First-principles data

Calculations on Be on Ga's site next to a vacancy of Sb in zinc-blende GaSb (F-43m) (charge +2, C3v symmetry, local vibrational mode: the highest of 2, 2-fold degenerate) with PBEsol at r2SCAN's lattice yield a harmonic frequency calculated in the 64-atom host supercell with one k-point of 515 cm-1.

With vdW-DF2, we obtain for adsorbed GeH4 on bare Cu(100) (coverage 0.99 per nm², reacted: split into GeH3 (on Cu) and H (on Cu), 1 Ge-H bond opened) a shortest interfacial H-Cu bond, adsorbate H to substrate Cu of 1.66 Å.

Calculations on gaseous CuCp (name: (cyclopentadienyl)copper) with G0W0@ωB97X-D3(BJ)//ωB97X-D3(BJ) (remark: not checked against measurements) yield a binding energy of occupied level 7 counted down from the HOMO, degenerate levels counted once of 17.2 eV, a binding energy of occupied level 8 counted down from the HOMO, degenerate levels counted once of 17.6 eV, a binding energy of occupied level 9 counted down from the HOMO, degenerate levels counted once of 22.0 eV and a binding energy of occupied level 10 counted down from the HOMO, degenerate levels counted once of 26.5 eV.

With rev-vdW-DF2, we obtain for gaseous Ga2Br6 (from the crystal with space group P21/c, 2 formula units per primitive cell) a harmonic frequency of the softest vibrational mode of 1 cm-1.

Calculations on one Cl2 molecule in amorphous phase of GeSe2 with r2SCAN on r2SCAN+rVV10 geometries (remark: not checked against measurements; a learned potential made the glass; for the intact gas, which may also react with the glass; in some cells the gas is partly an ion, which semilocal DFT favours) yield a binding energy at the deepest site in the host (free gas as zero, negative if bound, median across 5 cells) of -0.20 eV.

Calculations on antipolar Pbca-Hf0.25Zr0.75O2 with 3.12% of the host cations replaced by germanium (stress-free, one quasi-random Zr24Hf7GeO64 cell) with r2SCAN+rVV10 yield an effective coordination number of Ge of 5.8, a mean interatomic distance from Ge to its bonded neighbors of 1.956 Å, an effective coordination number of Zr of 6.8, a mean interatomic distance from Zr to its bonded neighbors of 2.147 Å, an effective coordination number of Hf of 6.8 and a mean interatomic distance from Hf to its bonded neighbors of 2.136 Å.

Calculations on a free-standing 0.71 nm thick (0001) film of WC (P-6m2) (5 atomic layers, both faces W-terminated, with 6.8 N atoms/nm² adsorbed in an ordered layer on the top face) with DFT (r2SCAN) (remark: this method missed its lab check on elements' work functions) yield a WF (avg. of top and bottom faces) of 5.54 eV.

Calculations on the reaction Rh(EtCp)(CO)2* → Rh(cyclo[C(CHCH3)CHCHCHCH])(CO)2* + H* on Rh(111) precovered with 1.3 (EtCp) per nm² (1.57 nm² cell) with rev-vdW-DF2 (remark: this method missed its lab check on clean surfaces' barriers) yield an activation barrier relative to the adsorbed reactant of 0.58 eV and an E_a,app (from the gas-phase reactant) of -2.86 eV.

Calculations on O on N's site next to a vacancy of N in wurtzite GaN (P63mc) (charge +1, spin 1/2, about Cs symmetry) with r2SCAN on HSE06 geometries yield a total net spin on gallium atoms of 0.63 electrons, a total net spin on nitrogen atoms of 0.30 electrons and a total net spin on oxygen atoms of 0.07 electrons.

Calculations on a surface O atom (bonded to 3 Hf, and to Hf of the adsorbate; 1.3 Å below the adsorbate-free surface's top heavy atom) beside the adsorbed product of the step O-Hf(NMe2)3* + O → O-Hf(NMe2)2(NMeCH2)* + OH (earlier: Hf(NMe2)4 binds at O-H and loses NMe2 as HNMe2) on hydroxylated (-111) surface of monoclinic HfO2 with 2.3 terminal and 2.3 bridging OH groups per nm² (coverage 0.76 per nm²) with PBEsol ΔSCF on r2SCAN+rVV10 geometries (remark: its lab check passed, but had no case like this; the product may have lower forms) yield an O 1s core-level binding energy (CLBE, from the surface's pre-adsorption vacuum level, aligned to one measured peak) of 535.22 eV and an O 1s relative binding energy (substrate line set to zero) of -0.13 eV.

With RPBE on r2SCAN geometries, we obtain for La diffusing by the vacancy mechanism in rhodium aluminide (RhAl) (Pm-3m) (on Al's site, paired with a vacancy of Al, rich limits set by the pure elements or spontaneous vacancies, ignoring other compounds) (remark: the same calculation in r2SCAN missed its lab check; an upper bound; diffusion in real samples may be far faster) an activation energy of diffusion with equilibrium vacancies, Rh-rich of 1.49 eV and an activation energy of diffusion with equilibrium vacancies, Al-rich of 3.08 eV.

With r2SCAN+rVV10, we obtain for the band of the bend of OH bonded to Ga and In (mixed with the antisymmetric deformation of SiH3 bonded to O; the higher in wavenumber of 2 such; 2 modes per cell) at the reacting site before the step O-H* + O-SiH3* → (O)2SiH2* + H2 (earlier: SiH3(NiPr2) binds at O-H and loses NiPr2 as HNiPr2) on amorphous InGaZnO4 surface carrying 6.9 × 10¹⁴ OH/cm² (1.2 nm² cell) (remark: not checked against measurements; one small patch, and a learned potential made the glass) an out-of-plane IR intensity per cell of 12 km/mol.

Calculations on an In atom (bonded to 5 O; 3.80 Å from the defect) at an O vacancy (charge +2; the missing O was bonded to 1 In and 2 Ga; nearest metals Ga at 2.4 Å, In at 2.5 Å, Ga at 2.5 Å, In at 3.1 Å and Ga at 3.6 Å) in amorphous In-Ga mixed oxide with a molar In-to-Ga ratio of 1:2 with DFT (r2SCAN) (remark: such values missed their lab check, which had only other elements; a learned potential made the glass; includes a lasting rearrangement of the glass) yield a nuclear quadrupole interaction constant C_Q(¹¹⁵In) of -120 MHz and an EFG asymmetry parameter η of 0.18.

With r2SCAN on rescaled PBEsol geometries, we obtain for a freestanding (110) thin film (t = 0.73 nm) of nickel (Ni) (Fm-3m) (6 atomic layers, 300 K, current along [001]) (remark: not checked against measurements) a Sharvin conductance per unit width of 12.9 G₀/nm, a ballistic conductance per unit cross-sectional area of 1.35 ×10¹⁵ S/m², a Sharvin conductance per unit area relative to the bulk value of 0.803, a ratio of electrical conductivity to that of the bulk for a common constant relaxation time of 0.786 and a ratio of majority-spin to total ballistic conductance of 35 %.

Calculations on a single Ag adatom on graphene under 1.5% of biaxial tension with DFT-PBEsol (remark: the same calculation in r2SCAN+rVV10 missed its lab check on metal adatoms) yield an atomic adsorption energy with respect to the isolated atom (negative means binding) of -0.124 eV.

Calculations on Hf impurity in iridium monosilicide (IrSi) (Pnma) (rich limits set by the pure elements or spontaneous vacancies, ignoring other compounds) with DFT (r2SCAN) (remark: this method missed its lab check) yield an equilibrium activation energy for diffusion by the Ir vacancy mechanism, relative to its most stable site (Ir-rich limit) of 5.52 eV and an equilibrium activation energy for diffusion by the Ir vacancy mechanism, relative to its most stable site (Si-rich limit) of 2.81 eV.

With r2SCAN on HSE06 geometries, we obtain for a F dopant on an O site paired with an In dopant on a Sn site (FO–InSn) in rutile tin dioxide (P42/mnm) (charge +1, spin 1/2, about Cs symmetry, nucleus: In with 5 O at 2.06 to 2.29 Å and 1 F at 2.32 Å, part of the defect, 2.29 Å from the atom with the most spin) a ¹¹⁵In nuclear quadrupole coupling constant of 244 MHz and a spin density integrated over the atom's Voronoi cell of -0.005 electrons.

Calculations on gaseous TiF2Cl (name: chlorodifluorotitanium) with binary-encounter-Bethe (BEB) theory on G0W0 levels//ωB97X-D3(BJ) (remark: not checked against measurements) yield a k_ion (Maxwellian electrons, k_BT = 2 eV) of 1.1e-16 m³/s, a k_ion (Maxwellian electrons, k_BT = 3 eV) of 1.1e-15 m³/s, a k_ion (Maxwellian electrons, k_BT = 5 eV) of 8.9e-15 m³/s and a k_ion (Maxwellian electrons, k_BT = 10 eV) of 5.3e-14 m³/s.

Calculations on an O atom (neighbours Zn at 1.88 Å (which has 4 O), Zn at 2.01 Å (5 O), In at 2.12 Å (6 O); 2.95 Å from the defect) at an O vacancy (charge +2; the missing O was bonded to 2 In and 1 Zn; nearest metals In at 2.1 Å, Zn at 2.4 Å, In at 3.0 Å, Zn at 3.0 Å and In at 3.2 Å) in amorphous In-Zn mixed oxide with a molar In-to-Zn ratio of 2:1 (1 eV broadening, energy scale calibrated to ZnO's measured peak) with r2SCAN with a full core hole (remark: not checked against measurements; a learned potential made the glass; includes a lasting rearrangement of the glass) yield an O K-edge XAS peak cross-section (1st of 3 peaks) of 0.95 Mb, an absolute height of the 2nd of 3 peaks in the oxygen K-edge absorption spectrum of 0.53 Mb and a peak absorption cross section σ_peak at the oxygen K edge (3rd peak out of 3) of 0.47 Mb.

With ωB97M(2) with measured sublimation enthalpies and rev-vdW-DF2's formation energy of the solid, we obtain for the reaction TiCpCl3(g) + 7/2 SiH3CH3(g) → TiSi2(s) + 3/2 SiCl2(g) + 17/4 C2H2(g) + 35/4 H2(g) (remark: the same calculation in ωB97M-V missed its lab check) a 298 K reaction enthalpy of 13.50 eV.

Calculations on hydroxylated tetragonal SrTiO3(001) (SrO termination, reconstructed) with Sr-Sr bridging OH and lattice OH, after replacing 6.6 OH per nm² with Cl (1.21 nm² cell) with RPBE//r2SCAN+rVV10 (remark: a rebuilt layer, which a real surface needn't reach) yield a vacuum potential energy step change from the unmodified surface, relative to the deep-slab potential of 2.47 eV.

Calculations on HNMe2 adsorbed on fluorinated wurtzite ZnO(0001), with 5.6 bridging F per nm² (coverage 0.92 per nm², intact) with r2SCAN+rVV10 (remark: the slab has an unscreened polarization field; a bond of the surface opens) yield a shortest interfacial N-Zn bond, adsorbate N to substrate Zn of 2.04 Å, a smallest H-acceptor separation among adsorbate-donated N-H···F hydrogen bonds of 1.72 Å, a largest Δr(N–H) upon adsorption of 0.024 Å and a largest Δr(C–N) upon adsorption of 0.021 Å.

With DFT (r2SCAN), we obtain for substitutional Au paired with substitutional Se (AuSi–SeSi) in diamond cubic silicon (net spin 1 μB at charge 0 and 0 μB at charge -1) a mass-weighted structural difference ΔQ = (Σ m_i ΔR_i²)^½ between charge states 0 and -1 of 2.14 amu^½ Å and a maximum atomic displacement between charge states 0 and -1 of 0.11 Å.

With RPBE on rescaled r2SCAN geometries, we obtain for a free-standing 0.43 nm diameter [111] nanowire of TaC (Fm-3m) (10 atoms per repeat, as Ta5C5) (remark: not checked against measurements; partly reconstructed from the ideal cut; run without spin, though it may be magnetic) an energy per atom relative to the bulk crystal at 0 K of 2.048 eV per atom and an energy relative to bulk, normalised to the nominal surface area (T = 0 K) of 3.11 J/m².

Calculations on a Fe dopant on a Ga site paired with a Sn dopant on a Ga site (FeGa–SnGa) in monoclinic gallium(III) oxide (in its lowest form at each charge) with DFT (r2SCAN) (remark: not checked against measurements) yield a (+/0) thermodynamic transition level above the valence band edge of 2.76 eV, a pressure dependence of the (+1/0) level above E_V, d(E_T − E_V)/dP of 17 meV/GPa and a pressure dependence of the (+1/0) level depth below E_C, d(E_C − E_T)/dP of 28 meV/GPa.

With rev-vdW-DF2//r2SCAN+rVV10, we obtain for the reaction O-H* + AlMe3 → O-AlMe2* + CH4 (first ligand exchange) on trimethylsilylated α-cristobalite SiO2(101), with 2.4 OSiMe3 and 2.4 OH per nm² (1.63 nm² cell) (remark: r2SCAN+rVV10 missed its lab check on barriers; includes a rearrangement after desorption) an overall ΔE‡ including the desorption step (greatest rise from any state to any that follows it) of 0.46 eV.

Calculations on Hf on Si's site next to Mg on Si's site in beta-Si3N4 (P63/m) (net spin 1 μB at charge -1 and 0 μB at charge -2) with DFT (r2SCAN) (remark: from an extrapolated curve; such values missed their lab check) yield a ΔE_rel at q = -1, initial geometry q = -2 of 0.58 eV and a Huang–Rhys factor S for relaxation in charge state -1 from the geometry of charge state -2 of 10.

Calculations on Pr-doped, O-deficient tetragonal ZrO2 (P42/nmc) with Pr on 18.8% of cation sites and compensating vacancies on 4.69% of O sites (stress-free, one quasi-random Zr26Pr6O61 cell) with HSE06 on r2SCAN+rVV10 geometries (remark: not checked against measurements; the tetragonal cell is distorted, and is tetragonal only on average; nearer to cubic than to tetragonal; 4f levels left out) yield a calculated E_gap (counting any defect levels) of 5.23 eV.

Calculations on a Cr dopant on a Nb site (CrNb) in Nb4N3 (I4/mmm) (the lowest of the inequivalent sites) with DFT (r2SCAN) yield a Cr Bader charge of 1.25 e, an atomic magnetic moment of chromium of 2.52 Bohr magnetons, an Ω_rel of -2.8 Å3 and a nearest Cr–N separation of 2.11 Å.

With r2SCAN+rVV10//rev-vdW-DF2, we obtain for the elementary step CH3CHNCH3* → CH3CNCH3* + H* on the Al/Cu-terminated η2-CuAl(001) surface, with cell axes ordered b < c < a (remark: not checked against measurements) a reaction energy relative to isolated adsorbed species, without coadsorbate interactions of 0.10 eV.

With rev-vdW-DF2, we obtain for the reaction Al(iPr-amd)(CH3)* → Al(CH3)* + iPr-amd* on Co(0001) (iPr-amd: N,N'-diisopropylacetamidinate) a transition-state Al–N bond length for the bond being broken of 2.96 Å, a magnitude of the imaginary vibrational wavenumber at the saddle point, slab kept rigid of 42 cm-1, a net adsorbate charge at the transition state from Bader analysis of 0.50 e and a zero-point energy contribution to the forward activation barrier of -0.03 eV.

With PBE0-D3(BJ)//ωB97X-D3(BJ), we obtain for the post-reactive complex in the gas-phase abstraction reaction of O atoms with RhH(PF3)4 to give Rh(PF3)4 and OH (triplet) (remark: not checked against measurements) a relative enthalpy ΔH at 298 K (isolated reactants taken as zero) of -126.3 kJ mol⁻¹.